Crystal  Symmetry  System  Functional  Remark  Result
Au4Cu3Li  I4/mmm  -  DFT-PBEsol  -  lowest zone-centre optic mode frequency (negative when imaginary) 67.34 cm⁻¹
Co2NiCu3  P3m1  -  EAM (force field)  -  lowest zone-centre optic mode frequency (negative when imaginary) 55.99 cm⁻¹
C4H14Br2CoN2O6  P21/c  on the lattice of C4H14Cl2CoN2O6  DFT-PBEsol  -  lowest zone-centre optic mode frequency (negative when imaginary) 37.85 cm⁻¹
Rb2YBiS4  P2/m  -  DFT-PBEsol  -  lowest zone-centre optic mode frequency (negative when imaginary) 51.80 cm⁻¹; mean electronic dielectric constant ε_∞ 6.117; long-wavelength index of refraction (isotropic average) 2.473
Pb4Zn3S7  R3m  -  PET-OMat-S (machine-learned potential)  doubtful: it relaxed to a cell whose proportions differ from the given one's by over 8%  lowest zone-centre optic mode frequency (negative when imaginary) -40.81 cm⁻¹
KTaO2  R3m  -  SevenNet-l3i5 (machine-learned potential)  -  lowest zone-centre optic mode frequency (negative when imaginary) 115.8 cm⁻¹
Mn3Fe7Pt2Pd2  P4mm  -  SevenNet-l3i5 (machine-learned potential)  not the ground state  lowest zone-centre optic mode frequency (negative when imaginary) 31.37 cm⁻¹
zhangpeishanite (BaFCl)  -  on the lattice of BaFBr  PBEsol+D3  -  lowest zone-centre optic mode frequency (negative when imaginary) 75.16 cm⁻¹
Zr6SiAs2  P-62m  -  DFT-PBEsol  -  lowest zone-centre optic mode frequency (negative when imaginary) 102.8 cm⁻¹
Cu3PS4  P-43m  -  DFT-r2SCAN  -  lowest zone-centre optic mode frequency (negative when imaginary) 33.45 cm⁻¹
NbCu4  I4/m  -  PET-OMat-S (machine-learned potential)  -  lowest zone-centre optic mode frequency (negative when imaginary) 121.6 cm⁻¹
NiAu2Sn4  C2/m  -  MACE-MPA-0 (machine-learned potential)  -  lowest zone-centre optic mode frequency (negative when imaginary) 38.06 cm⁻¹